| formula | case | method | remark | site spin magnetisation (Voronoi-cell integration) [electrons] |
|---|---|---|---|---|
| ferroelectric orthorhombic hafnium oxide | C_O–H_i complex, charge 0, spin 1/2, on the O site with 3 Hf at a mean 2.10 Å, about C1 symmetry, nucleus: Hf with 6 O at 2.07 to 2.22 Å, 1 C at 2.14 Å and 1 H at 2.55 Å, 2.14 Å from the atom with the most spin | r²SCAN on HSE06 geometries | this charge is never the stable one; the electron may be partly the host's own | 0.002 |
| 4H-silicon carbide | Be_Si–Be_Si complex, 4H polytype, charge -1, spin 1/2, on the hexagonal site of Si and the hexagonal site of Si, about C1 symmetry, nucleus: Si with 4 C at 1.84 to 1.93 Å, 1.87 Å from the atom with the most spin | r²SCAN on HSE06 geometries | - | 0.002 |